DFT results

r²SCAN+rVV10 run on a-SiOCN containing 11 at.% H (Si40O40N18C10H14 cell), reaction Si-C + H2 → Si-H + H-C of one molecule with one Si-C bond, at one 1.98 Å bond picked for a low transition state, with the attacked Si bonded to 2 O, 1 N and 1 C, and the leaving C to 2 H and 2 Si at angles of 97°, 109° and 140° to the bond (remark: the glass is a bond-switching model; other bonds change too) finished: zero-point correction to the transition-state energy (relative to the free gas and the empty glass) = 0.12 eV
RPBE//rev-vdW-DF2 run on BO* dissociation to B* and O* on the Al/Ni-terminated NiAl(110) surface (remark: the barrier may be too low, as DFT didn't follow the whole path) finished: activation barrier from the adsorbed reactant = 1.64 eV
PBE0-D3(BJ)//ωB97X-D3(BJ) run on gas-phase dissociation Y(SMe)3 → Y(SMe)2 + SMe (remark: not checked against measurements) finished: bond dissociation energy at 0 K = 3.80 eV
B3LYP-D4/C-PCM run on the intermediate in the aqueous oxidation of the Si-C bond of SiF3-CH3 (a cluster model of a low-k organosilicate) by H2O2, 3 further explicit waters, etchant at 1 mol/L, multistep oxidation; at this point: adduct finished: Si-C distance (bond to the leaving group) = 1.863 Å, Si-O distance (new bond) = 1.846 Å, angle between the new bond and the bond to the leaving group = 89 degrees
r²SCAN ΔSCF run on amorphous InGaZnO4 with a low mass density of 5.53 g cm⁻³, In atom (with a share of the trapped electrons; neighbours O at 2.22, 2.31, 2.36 and 2.43 Å; nearest metal Zn at 2.96 Å; 2.47 Å from the defect) at interstitial H (charge -1; as a hydroxyl; nearest metals Zn at 2.4 Å, In at 2.5 Å, In at 2.5 Å, In at 2.6 Å and Ga at 2.9 Å) (remark: not checked against measurements; a learned potential made the glass; it may ionize in a larger cell; metals trap two of the electrons, and in HSE06 such forms are almost never as stable as charge +1; without the cell's charged background, about 0.2 eV higher per unit of positive charge) finished: core-level In 3d binding-energy shift (relative to its element's mean in the defect-free film) = -0.91 eV
LDA on r²SCAN+rVV10 geometries run on Pbcn ZrO2 (101) slab in vacuum (12 cation layers), indexed on a 5.0 × 5.6 × 5.2 Å cell, bare (remark: not checked against measurements) finished: energy of the crystal that it was cut from relative to the bulk monoclinic (P21/c) phase = 198.1 meV per cation
LC-ωPBE-D3(BJ)/SMD//B3LYP-D4 run on the aqueous cleavage of the Si-C bond of SiF-CH2 at a corner of the cage Si4(CH2)6, whose other corners bear H (a cluster model of SiC) by HF, 3 further explicit waters, etchant at 1 mol/L, associative path (remark: this method missed its lab check; in ωB97M-V/SMD it lies below a neighboring minimum, so is no barrier from that side; a structure keeps a stray imaginary mode) finished: Gibbs energy of the first transition state relative to the separated reactants (Si-F forms and 2 H transfers, 25 °C) = 134.8 kJ/mol
r²SCAN+SOC run on YMgTl [P-62m, #189], r2SCAN structure finished: product ρλ of resistivity and mean free path (constant mean free path, along a) = 199 ×10⁻¹⁶ Ω m², product ρλ of resistivity and mean free path (constant mean free path, along c) = 86.5 ×10⁻¹⁶ Ω m², product ρλ of resistivity and mean free path (constant mean free path, from the conductivity's mean over directions) = 139 ×10⁻¹⁶ Ω m²
HSE06 on r²SCAN geometries run on amorphous In-Ga-Zn oxide (In:Ga:Zn = 1:3:6), O atom (bonded to 2 Ga and 2 Zn at 1.87 to 2.15 Å), defect-free, quenched sample 2 (remark: such values missed their lab check; a learned potential made the glass) finished: quadrupole coupling C_Q of ¹⁷O = -2.65 MHz
PBEsol run on Sr-site-substituted SrTiO3 in the perovskite structure (4 Ca per 8 f.u.), one quasi-random cell, (001) film clamped to the lattice of SrMoO3, space group Pm, pseudocubic axes a ≤ b (remark: not checked against measurements; the perovskite cell's tilts and polarity may come from its cation order; for one orientation of the dopants) finished: mean bond angle at the anions that join octahedra = 159.3 degrees
ωB97M-V//ωB97X-D3(BJ) run on polar dissociation of an isolated GaF(NH2) molecule to Ga(NH2)⁺ and F⁻ by electron impact (remark: not checked against measurements) finished: thermochemical threshold energy at 0 K = 8.59 eV
r²SCAN on r²SCAN+rVV10 geometries run on Pca2_1 Hf0.5Zr0.5O2 (011) slab in vacuum (8 cation layers), polar axis c, Hf and Zr in alternate planes, in-plane lattice relaxed, with areas as cut, bare, faces named by its polarization as cut (remark: not checked against measurements; the film left that phase as it relaxed, and what it became depends on the search) finished: excess energy per surface area (mean of both faces, relative to the crystal) = 1.082 J/m², energy relative to the bulk monoclinic (P21/c) phase = 370.9 meV per cation, vacuum level at the polarization's positive face minus that at its negative face = 0.00 eV
transition-state theory on ωB97M-V//r²SCAN+rVV10 run on amorphous SiO2 with 4.1×10¹⁴ OH/cm², reaction Mo(cht)(CO)3 → Mo(cht)(CO)2* + CO (Mo(cht)(CO)3 = tricarbonyl(cycloheptatriene)molybdenum) at a full inhibitor layer of trimethoxy(propyl)silane (bound by Si(nPr)(OMe)3 + H* → SiC5H13O2* + CH4O; 2.8 per nm²), 1.45 nm² cell, gas at 10 Pa (remark: not checked against measurements; a structure isn't fully relaxed; from a constrained structure, not a true saddle; one patch of a glass that a learned potential made; the final products' energy is unknown; the slab has a lower form; with estimated vibrations) finished: log10 of the net rate per site in s⁻¹, ignoring competing reactions (150 °C) = -45.9, log10 of the net rate per site in s⁻¹, ignoring competing reactions (250 °C) = -37.4, log10 of the net rate per site in s⁻¹, ignoring competing reactions (350 °C) = -31.6
harmonic transition-state theory on RPBE//rev-vdW-DF2 run on CHCH(O)CHC(a) → CCHCH(C)O(a) + H(a) on the Ru(0001) facet finished: log10 of the forward rate constant in s⁻¹ (200 °C) = 10.7, log10 of the forward rate constant in s⁻¹ (300 °C) = 11.2, log10 of the forward rate constant in s⁻¹ (400 °C) = 11.6, log10 of the backward rate constant in s⁻¹ (300 °C, per site at unit coverages) = 8.7
LC-ωPBE-D3(BJ)/SMD//B3LYP-D4 run on rupture of the Mo–O linkage of MoO2(OH)-OMoO2OH (a molecular model of MoO3) in water on attack by HO2⁻ (whose O–O linkage stays intact), 3 further explicit waters, etchant at 1 mol/L, a path on which the metal first binds the new group (remark: this method missed its lab check; the vibrations don't confirm a saddle; the metal has fewer neighbors than in many solids, so may react far more easily than its film; the metal may hold too few waters; ωB97M-V's barriers on metals are below measured ones; forms with a further bridge, which can be much lower, were left out) finished: Gibbs energy barrier at 25 °C (largest rise from the reactants or any minimum reached first) = 53.0 kJ/mol, log10 of the Eyring rate per bond in s⁻¹ (25 °C, 1 mol/L of etchant) = 3.5
rev-vdW-DF2 with spin-orbit coupling run on 5-layer stack of WS2 in AbA BcB CaC AcA BaB stacking, sites lettered from the bottom, anions in capitals (remark: not checked against measurements) finished: valence band maximum relative to the vacuum above (at Γ) = -5.317 eV, share of the valence band maximum on layer 1 from the bottom = 3 %, share of the valence band maximum on layer 2 from the bottom = 19 %, share of the valence band maximum on layer 3 from the bottom = 40 %, share of the valence band maximum on layer 4 from the bottom = 32 %, share of the valence band maximum on layer 5 from the bottom = 6 %